DFT results

* L12 Rh₃Ti, magnesium dopant on a rhodium site, 1/24 substitution: PBEsol energy of substitution 0.55 eV
* La2Pt4AlSi3 (C222), Pb substituting for Si (4-fold site), 1 in 9: BEEF-vdW (remark: doubtful: it includes the strain energy of another functional's geometry) energy of substitution 1.55 eV
* palladium mercury selenide (Pd₅HgSe) (#123), chlorine dopant on a selenium site, 1/4 substitution: PBEsol energy of substitution 1.84 eV
* In4Al3As6Sb (Cm), Zn substituting for In (site 1 of 4), 1 in 12: r2SCAN+rVV10 (remark: doubtful: it includes the strain energy of another functional's geometry) energy of substitution 0.64 eV
* ordered Sn₀.₇₅Ge₀.₂₅S₀.₂₅Se₁.₇₅ (#156), arsenic dopant on a selenium site (site 6 of 7), 1/21 substitution: rev-vdW-DF2 (remark: doubtful: it relaxed to a cell whose proportions differ from the given one's by over 8%) energy of substitution 1.37 eV
* calcium iridium oxide (Ca₅Ir₃O₁₂) (#189), iron dopant on an iridium site, 1/6 substitution: HSE06 (remark: doubtful: the cells may be in different spin or electronic states, so their differences needn't come from the stated change) energy of substitution -4.48 eV
* strontium thallium oxide (SrTl₂O₂) (#166), mercury dopant on a thallium site, 1/14 substitution: PET-OMat-S+D3(BJ) (machine-learned potential) energy of substitution 0.87 eV
* palladium nickel germanide (PdNi₇Ge₄) (#6), iridium dopant on a nickel site (site 2 of 7), 1/14 substitution: r2SCAN energy of substitution 0.15 eV
* B2 PdCu (Pm-3m), Ta substituting for Pd, 1 in 16: PBEsol energy of substitution -0.52 eV
* GeSe₂ (#122), iodine dopant on a selenium site, 1/32 substitution: r2SCAN+rVV10 (remark: doubtful: it includes the strain energy of another functional's geometry) energy of substitution 1.10 eV
* SrPd4Al8 (C2/m), Au substituting for Pd, 1 in 8: PBEsol energy of substitution 0.83 eV
* 2H-SnS₂, arsenic dopant on a sulfur site, 1/18 substitution: r2SCAN+D3(BJ) energy of substitution 2.30 eV
* NbIr intermetallic (#51), copper dopant on a niobium site (site 2 of 2), 1/12 substitution: SevenNet-l3i5 (machine-learned potential) energy of substitution 0.61 eV
* strontium tin oxide (Sr₂SnO₄) (#138), sulfur dopant on an oxygen site (site 1 of 3), 1/16 substitution: HSE06 energy of substitution 3.67 eV
* MgLaSn intermetallic (#194), bismuth dopant on a tin site, 1/12 substitution: r2SCAN energy of substitution -0.13 eV
* super-Cmcm InSb, selenium dopant on an antimony site (6-fold site), 1/12 substitution: LDA (remark: doubtful: it includes the strain energy of another functional's geometry) energy of substitution -0.82 eV
* Sr2Au4Ge3Sb (C222), Ca substituting for Sr, 1 in 6: r2SCAN energy of substitution 0.37 eV
* PtNiCuAl3 (P3m1), Cd substituting for Cu, 1 in 6: PBEsol energy of substitution 1.62 eV
* ordered NbAs₀.₅P₀.₅ (#5), hafnium dopant on a niobium site (site 5 of 5), 1/16 substitution: PBEsol (remark: doubtful) energy of substitution -0.12 eV
* ordered MoS₀.₅SeTe₀.₅, oxygen dopant on a sulfur site in a sheet, 1/6 substitution: r2SCAN+D3(BJ)-ATM energy of substitution -1.05 eV
* Ta2RhAl3 (P63/mmc), Nb substituting for Ta, 1 in 12: r2SCAN-L (remark: doubtful: it includes the strain energy of another functional's geometry) energy of substitution -0.15 eV
* Pb₃SSeTe (#156), arsenic dopant on a selenium site (site 2 of 2), 1/6 substitution: HSE06 (remark: doubtful: it includes the strain energy of another functional's geometry) energy of substitution 1.82 eV
* potassium rhodium telluride (KRhTe₂) (#164), iridium dopant on a rhodium site, 1/9 substitution: r2SCAN energy of substitution 0.40 eV
* monoclinic wolframite NbScO₄, vanadium dopant on a scandium site, 1/4 substitution: r2SCAN+D3(BJ) energy of substitution 3.52 eV
* InGa3N2Sb2 (C2), Cd substituting for In, 1 in 4: GAM energy of substitution 0.43 eV
* Zn₂CdS₂Te (#44), bromine dopant on a tellurium site, 1/5 substitution: r2SCAN (remark: doubtful: a missing or small moment may come from starting with too little spin, or none) energy of substitution 0.14 eV
* La₈As₄PSe₃ (#166), strontium dopant on a lanthanum site (next to 3 As and 3 Se), 1/16 substitution: r2SCAN+D3(BJ)-ATM+SOC (remark: doubtful: it includes the strain energy of another functional's geometry) energy of substitution 0.29 eV
* titanium gallium phosphide (Ti₆Ga₂P) (#189), germanium dopant on a gallium site, 1/6 substitution: PET-OMat-S (machine-learned potential) energy of substitution -0.76 eV
* Ba6PtS5 (C2/m), P substituting for S (site 3 of 3), 1 in 15: PET-OMat-S+D3(BJ) (machine-learned potential) energy of substitution 2.94 eV
* YPtAg2 (I4/mmm), Mg substituting for Ag, 1 in 18: SevenNet-0 (machine-learned potential) energy of substitution -0.41 eV
* Pt₃Al intermetallic (#140), lithium dopant on an aluminum site, 1/8 substitution: r2SCAN (remark: doubtful: the cell's symmetry or starting geometry may have kept it from a lower structure) energy of substitution 1.60 eV
* β-HgB₄O₇, gallium dopant on a mercury site, 1/4 substitution: WC (remark: doubtful: it includes the strain energy of another functional's geometry) energy of substitution -0.28 eV